formula; space group; system; functional; remark; result
CaP7; #14; -; HSE06 + SOC; -; intrinsic Seebeck coefficient at 900 K with DOS scattering -519 μV K⁻¹
neighborite (NaMgF3); -; conduction electrons; r2SCAN + SOC; -; "thermopower S with 1e+18 carriers/cm³ at 300 K -416 μV K⁻¹; thermopower S with 1e+19 carriers/cm³ at 300 K -225 μV K⁻¹; thermopower S with 1e+20 carriers/cm³ at 300 K -74 μV K⁻¹"
BeSiAsP; #9; -; HSE06 + SOC; -; "S (undoped, highest-σ direction, 900 K) -35 μV K⁻¹; undoped Seebeck coefficient along the second-best conducting direction at 900 K -126 μV K⁻¹; S (undoped, third-best conducting axis, 900 K) -131 μV K⁻¹"
Cu2MgSiSeS3; Cm; -; r²SCAN; -; gravimetric heat capacity at constant volume (298 K) 0.497 J/(g K)
ordered In0.5Al0.5Se; #15; -; r2SCAN + SOC; The undoped crystal's own electrons and holes change the coefficient by 10 μV/K or more up to 10¹⁸ per cm³ at 600 K and up to 10¹⁹ at 900 K, and the second set's often at heavier doping and lower temperature too. Those values, of which some even have their sign reversed, hang on the gap, and on giving electrons and holes the same relaxation time. r2SCAN usually makes a gap too narrow. HSE06 gives these bands a gap of 0.56 eV; "intrinsic electrical conductivity in the most conductive direction divided by the relaxation time at 300 K 0.0017 ×10¹⁸ per Ω m s; intrinsic electrical conductivity in the most conductive direction divided by the relaxation time at 600 K 0.17 ×10¹⁸ per Ω m s; intrinsic electrical conductivity in the most conductive direction divided by the relaxation time at 900 K 1.0 ×10¹⁸ per Ω m s; second-highest principal conductivity over scattering time at 300 K without doping 0.00092 ×10¹⁸ per Ω m s; second-highest principal conductivity over scattering time at 600 K without doping 0.088 ×10¹⁸ per Ω m s; second-highest principal conductivity over scattering time at 900 K without doping 0.51 ×10¹⁸ per Ω m s"
Ga2SeS2; Imm2; electrons; r2SCAN + SOC; -; "thermopower S with 1e+18 carriers/cm³ at 300 K -313 μV K⁻¹; thermopower S with 1e+19 carriers/cm³ at 300 K -136 μV K⁻¹; thermopower S with 1e+20 carriers/cm³ at 300 K -60 μV K⁻¹"
CuScHfSe4; #74; -; r2SCAN + SOC; The undoped crystal's own electrons and holes change the coefficient by 10 μV/K or more up to 10¹⁹ per cm³ at 300 K, up to 10²⁰ at 600 K and up to 10²⁰ at 900 K, and the second set's often at heavier doping and lower temperature too. Those values, of which some even have their sign reversed, hang on the gap, and on giving electrons and holes the same relaxation time. r2SCAN usually makes a gap too narrow. HSE06 gives these bands a gap of 0.47 eV; "n_i(300 K) 4.9e+18 cm⁻³; n_i(600 K) 1.7e+19 cm⁻³; n_i(900 K) 3.9e+19 cm⁻³"
alpha-CaCr2O4; -; -; r2SCAN+U; -; "√⟨u²⟩ per Cartesian component for Ca at 298 K 0.076 Å; √⟨u²⟩ per Cartesian component for Cr at 298 K 0.057 Å; √⟨u²⟩ per Cartesian component for O at 298 K 0.068 Å"